DFT results

Compound; Space group; Case; Theory; Result
zirconium tin oxide (ZrSnO4); P2/c, #13; -; r2SCAN; "density 6.20 g/cm³; energy above competing phases 40 meV/atom; cohesive energy 6.12 eV/atom"
Ba2(O2)F2; C2/m, #12; -; r²SCAN+rVV10; volume 18 Å³/atom
tantalum iron germanide (Ta6Fe16Ge7); Fm-3m, #225; -; r2SCAN; formation energy -0.1 eV/atom
Mg2HgTe2Se; Cmc2_1, #36; -; r²SCAN+rVV10; formation energy -0.8 eV/atom
Ag2HgTeBr2; Cmc2_1, #36; -; r²SCAN+rVV10; calculated band gap 1.1 eV
Ca5Ac2; I4/mmm; -; r2SCAN; bulk modulus 19 GPa
K2GeOS2; P-1, #2; -; r2SCAN; calculated least direct gap 3.56 eV
Nb5N6; P63/mcm; (11-21) surface; r2SCAN; surface energy 2.3 J/m2